Simulation summary

| Compound | Space group | Case | Theory | Work function [eV] |
|---|---|---|---|---|
| Ga₂IrBa(101̄0) surface | P6₃/mmc, #194 | d_slab = 11.1 Å | r2SCAN+D3(BJ)-ATM+SOC | 3.12 |